[GW (G₀W₀@PBE)] ordered Cd0.5Zn0.5S (P-4m2), biaxially strained by +1% in the (110) plane, cell otherwise fixed: computed minimum vertical band gap = 2.095 eV
[HSE06@PBE] ordered Ga0.5Al0.5N (P3m1), +1.2% [1-100] uniaxial strain: computed minimum vertical band gap = 3.807 eV
[DFT-PBE] Tl2PdCl4 (P4/mmm): computed minimum vertical band gap = 1.462 eV
[DFT-r2SCAN] Sc3Ga2Al3N8 (P3m1), on the lattice of In3Ga2Al3N8: computed minimum vertical band gap = 2.930 eV